formula  system  method  remark  core-level Si 2p3/2 binding energy (from the vacuum level of the adsorbate-free surface, calibrated to one measured line) [eV]  core-level Si 2p3/2 binding-energy shift (relative to the substrate's own line) [eV]
am-SiO2 with a surface OH concentration of 4.1 per nm²  Si atom (in a molecule with no bond to the surface; bonded to O and 3 C) of intact adsorbed SiMe3(OMe), coverage 0.69 × 10¹⁴ cm⁻²  HSE06 ΔSCF on r2SCAN+rVV10 geometries  its lab check passed, but had no case like this; one small patch, and a learned potential made the glass; the surface is metastable, as it has a lower form  106.13  -2.78
H-covered Si(100)-p(2×1) with all dimers doubly occupied (one H per dimer Si)  surface Si atom (bonded to 3 Si, and to Zr of the adsorbate; level with the adsorbate-free surface's top heavy atom) beside the adsorbed product of the step Si-H* + ZrCl4 → Si-ZrCl3* + HCl, coverage 0.85 × 10¹⁴ cm⁻²  HSE06 ΔSCF on r2SCAN+rVV10 geometries  its lab check passed, but had no case like this; the product may have lower forms  103.72  -0.19